Simulation summary

- CsCuO2 (space group Immm): the Bethe-Salpeter equation (on r2SCAN's bands) lowest singlet exciton binding energy from the Bethe–Salpeter equation 1.967 eV, E(first bright exciton) − E(S1) 1396 meV, energy of the first non-dark singlet exciton relative to the lowest singlet 1396 meV, total oscillator strength f_tot of the first bright exciton 7.46 per nm³, oscillator strength f of the lowest-energy bright exciton, maximized over light polarization 22.4 per nm³, ΔEST 608.8 meV
- cubic ZrSrO3: the Bethe-Salpeter equation (on r2SCAN's bands) lowest singlet exciton binding energy from the Bethe–Salpeter equation 0.414 eV, E(first bright exciton) − E(S1) 22 meV, total oscillator strength f_tot of the first bright exciton 2.48 per nm³, ΔEST 38.3 meV
- HgF2 (space group P-421m): the Bethe-Salpeter equation (on r2SCAN's bands) lowest singlet exciton binding energy from the Bethe–Salpeter equation 0.396 eV
- UO3 (space group P-1): the Bethe-Salpeter equation (on r2SCAN's bands) lowest singlet exciton binding energy from the Bethe–Salpeter equation 0.765 eV, E(first bright exciton) − E(S1) 76 meV, total oscillator strength f_tot of the first bright exciton 0.20 per nm³, oscillator strength f of the lowest-energy bright exciton, maximized over light polarization 0.6 per nm³, ΔEST 489.3 meV
- RbLuO2 (space group R-3m), gap: G0W0: the Bethe-Salpeter equation (on r2SCAN's bands) lowest singlet exciton binding energy from the Bethe–Salpeter equation 0.668 eV, E(first bright exciton) − E(S1) 0.000 meV
- pseudowollastonite-type BaGeO3 (space group #15), gap: G0W0: the Bethe-Salpeter equation (on r2SCAN's bands) lowest singlet exciton binding energy from the Bethe–Salpeter equation 0.860 eV, E(first bright exciton) − E(S1) 212 meV, energy of the first non-dark singlet exciton relative to the lowest singlet 0.000 meV, total oscillator strength f_tot of the first bright exciton 0.92 per nm³, oscillator strength f of the lowest-energy bright exciton, maximized over light polarization 2.8 per nm³, ΔEST 228.5 meV
- NbOCl3 (space group #44): the Bethe-Salpeter equation (on r2SCAN's bands) lowest singlet exciton binding energy from the Bethe–Salpeter equation 1.615 eV, E(first bright exciton) − E(S1) 344 meV, total oscillator strength f_tot of the first bright exciton 0.53 per nm³, oscillator strength f of the lowest-energy bright exciton, maximized over light polarization 1.6 per nm³, ΔEST 427.3 meV
- BiGeNbO6 (space group #149): the Bethe-Salpeter equation (on r2SCAN's bands) lowest singlet exciton binding energy from the Bethe–Salpeter equation 0.218 eV
- ThNCl (space group #166): the Bethe-Salpeter equation (on r2SCAN's bands) lowest singlet exciton binding energy from the Bethe–Salpeter equation 0.583 eV, ΔEST 49.9 meV
- CaCl2 (space group #166): the Bethe-Salpeter equation (on r2SCAN's bands) lowest singlet exciton binding energy from the Bethe–Salpeter equation 1.486 eV, E(first bright exciton) − E(S1) 0.000 meV, total oscillator strength f_tot of the first bright exciton 1.03 per nm³, ΔEST 185.4 meV
- CaOHF (space group #11), gap: G0W0: the Bethe-Salpeter equation (on r2SCAN's bands) lowest singlet exciton binding energy from the Bethe–Salpeter equation 1.233 eV, E(first bright exciton) − E(S1) 0.000 meV, energy of the first non-dark singlet exciton relative to the lowest singlet 0.000 meV, total oscillator strength f_tot of the first bright exciton 2.12 per nm³, oscillator strength f of the lowest-energy bright exciton, maximized over light polarization 6.3 per nm³, ΔEST 196.1 meV
- Ti2O4·3H2O (space group #5): the Bethe-Salpeter equation (on r2SCAN's bands) lowest singlet exciton binding energy from the Bethe–Salpeter equation 1.320 eV, E(first bright exciton) − E(S1) 0.000 meV, energy of the first non-dark singlet exciton relative to the lowest singlet 0.000 meV, total oscillator strength f_tot of the first bright exciton 0.57 per nm³, oscillator strength f of the lowest-energy bright exciton, maximized over light polarization 1.7 per nm³, ΔEST 141.5 meV
- NaCl-type BaS, gap: HSE06: the Bethe-Salpeter equation (on r2SCAN's bands) lowest singlet exciton binding energy from the Bethe–Salpeter equation 0.298 eV, E(first bright exciton) − E(S1) 20 meV, energy of the first non-dark singlet exciton relative to the lowest singlet 20 meV, total oscillator strength f_tot of the first bright exciton 1.98 per nm³, oscillator strength f of the lowest-energy bright exciton, maximized over light polarization 2.0 per nm³, ΔEST 43.6 meV
- GeBrF (space group #62): the Bethe-Salpeter equation (on r2SCAN's bands) lowest singlet exciton binding energy from the Bethe–Salpeter equation 0.593 eV, E(first bright exciton) − E(S1) 0.000 meV, total oscillator strength f_tot of the first bright exciton 13.49 per nm³, oscillator strength f of the lowest-energy bright exciton, maximized over light polarization 40.5 per nm³, ΔEST 271.7 meV
- LiPS2 (space group C2/c): the Bethe-Salpeter equation (on r2SCAN's bands) lowest singlet exciton binding energy from the Bethe–Salpeter equation 0.626 eV, E(first bright exciton) − E(S1) 0.000 meV, total oscillator strength f_tot of the first bright exciton 0.90 per nm³, oscillator strength f of the lowest-energy bright exciton, maximized over light polarization 2.7 per nm³, ΔEST 220.3 meV
- Na2LiAlH6 (space group Fm-3m): the Bethe-Salpeter equation (on r2SCAN's bands) lowest singlet exciton binding energy from the Bethe–Salpeter equation 0.509 eV, energy of the first non-dark singlet exciton relative to the lowest singlet 509 meV
- MgBr2 (space group #164), gap: HSE06: the Bethe-Salpeter equation (on r2SCAN's bands) lowest singlet exciton binding energy from the Bethe–Salpeter equation 0.399 eV, E(first bright exciton) − E(S1) 0.000 meV, total oscillator strength f_tot of the first bright exciton 1.18 per nm³, oscillator strength f of the lowest-energy bright exciton, maximized over light polarization 3.5 per nm³, ΔEST 110.3 meV
- GeSF2 (space group #119): the Bethe-Salpeter equation (on r2SCAN's bands) lowest singlet exciton binding energy from the Bethe–Salpeter equation 0.347 eV, E(first bright exciton) − E(S1) 0.000 meV, total oscillator strength f_tot of the first bright exciton 0.23 per nm³
- GaK3Br4 (space group #221): the Bethe-Salpeter equation (on r2SCAN's bands) lowest singlet exciton binding energy from the Bethe–Salpeter equation 0.424 eV, E(first bright exciton) − E(S1) 0.000 meV, energy of the first non-dark singlet exciton relative to the lowest singlet 0.000 meV, total oscillator strength f_tot of the first bright exciton 3.26 per nm³, oscillator strength f of the lowest-energy bright exciton, maximized over light polarization 3.3 per nm³, ΔEST 386.3 meV
- Cr4Ag3Rb5O16 (space group #164): the Bethe-Salpeter equation (on r2SCAN's bands) lowest singlet exciton binding energy from the Bethe–Salpeter equation 1.483 eV, energy of the first non-dark singlet exciton relative to the lowest singlet 80 meV, ΔEST 384.3 meV
- HgHCO3 (space group #2): the Bethe-Salpeter equation (on r2SCAN's bands) lowest singlet exciton binding energy from the Bethe–Salpeter equation 0.982 eV, E(first bright exciton) − E(S1) 52 meV, energy of the first non-dark singlet exciton relative to the lowest singlet 52 meV, total oscillator strength f_tot of the first bright exciton 5.80 per nm³, oscillator strength f of the lowest-energy bright exciton, maximized over light polarization 17.4 per nm³, ΔEST 708.6 meV
- antifluorite Rb2O: the Bethe-Salpeter equation (on r2SCAN's bands) lowest singlet exciton binding energy from the Bethe–Salpeter equation 0.620 eV, energy of the first non-dark singlet exciton relative to the lowest singlet 0.000 meV
- LiCeON (space group P4/nmm): the Bethe-Salpeter equation (on r2SCAN's bands) lowest singlet exciton binding energy from the Bethe–Salpeter equation 0.559 eV, E(first bright exciton) − E(S1) 96 meV, total oscillator strength f_tot of the first bright exciton 0.79 per nm³, oscillator strength f of the lowest-energy bright exciton, maximized over light polarization 1.2 per nm³, ΔEST 107.3 meV
- GeS2 (space group #137), gap: G0W0: the Bethe-Salpeter equation (on r2SCAN's bands) lowest singlet exciton binding energy from the Bethe–Salpeter equation 0.245 eV
- ScTl2NaF6 (space group #225): the Bethe-Salpeter equation (on r2SCAN's bands) lowest singlet exciton binding energy from the Bethe–Salpeter equation 0.684 eV, E(first bright exciton) − E(S1) 0.000 meV, total oscillator strength f_tot of the first bright exciton 11.01 per nm³, oscillator strength f of the lowest-energy bright exciton, maximized over light polarization 11.0 per nm³
- LuCl3 (space group #194): the Bethe-Salpeter equation (on r2SCAN's bands) lowest singlet exciton binding energy from the Bethe–Salpeter equation 1.139 eV, E(first bright exciton) − E(S1) 376 meV, total oscillator strength f_tot of the first bright exciton 1.69 per nm³, oscillator strength f of the lowest-energy bright exciton, maximized over light polarization 5.1 per nm³, ΔEST 37.4 meV
- CsHSe (space group P4/nmm): the Bethe-Salpeter equation (on r2SCAN's bands) lowest singlet exciton binding energy from the Bethe–Salpeter equation 0.735 eV, ΔEST 409.3 meV
- ScCoO3 (space group #161): the Bethe-Salpeter equation (on r2SCAN's bands) lowest singlet exciton binding energy from the Bethe–Salpeter equation 0.725 eV, E(first bright exciton) − E(S1) 340 meV, energy of the first non-dark singlet exciton relative to the lowest singlet 0.000 meV, total oscillator strength f_tot of the first bright exciton 0.31 per nm³, oscillator strength f of the lowest-energy bright exciton, maximized over light polarization 0.5 per nm³, ΔEST 501.9 meV
- BNH (space group #156): the Bethe-Salpeter equation (on r2SCAN's bands) lowest singlet exciton binding energy from the Bethe–Salpeter equation 0.373 eV, E(first bright exciton) − E(S1) 211 meV, total oscillator strength f_tot of the first bright exciton 8.27 per nm³
- ZnLi2SiO4 (space group #7): the Bethe-Salpeter equation (on r2SCAN's bands) lowest singlet exciton binding energy from the Bethe–Salpeter equation 0.744 eV, E(first bright exciton) − E(S1) 114 meV, energy of the first non-dark singlet exciton relative to the lowest singlet 114 meV, total oscillator strength f_tot of the first bright exciton 0.21 per nm³, oscillator strength f of the lowest-energy bright exciton, maximized over light polarization 0.6 per nm³, ΔEST 245.1 meV
- Tl2TeO3 (space group P21/c): the Bethe-Salpeter equation (on r2SCAN's bands) lowest singlet exciton binding energy from the Bethe–Salpeter equation 0.292 eV, energy of the first non-dark singlet exciton relative to the lowest singlet 0.000 meV
- S3Br (space group #2): the Bethe-Salpeter equation (on r2SCAN's bands) lowest singlet exciton binding energy from the Bethe–Salpeter equation 0.953 eV, E(first bright exciton) − E(S1) 630 meV, total oscillator strength f_tot of the first bright exciton 0.72 per nm³, oscillator strength f of the lowest-energy bright exciton, maximized over light polarization 2.1 per nm³, ΔEST 620.7 meV